Calculated properties

NbMoCN [C2/m]
functional: MS-PBEl
density of states within about 0.2 eV of the Fermi energy: 0.456 states/eV per atom

lithium iron arsenide (Li4FeAs2) [Immm]
functional: DFT-r2SCAN
ΔHf: -0.33 eV/atom